First-principles data

MoS3TeW in Pm, No. 6 by r2SCAN+D3(BJ) -> enthalpy of formation -0.78 eV per atom
tetrataenite (FeNi) by r²SCAN (remark: doubtful: it includes the strain energy of another functional's geometry) -> enthalpy of formation -0.09 eV per atom